Calculated properties

L12 Al$_{3}$Sc, titanium substituting for aluminum
functional: RPBE
remark: not checked against measurements
highest slope of formation energy vs. tensile strain among defect orientations, uniaxial stress along [100]: -8 meV/%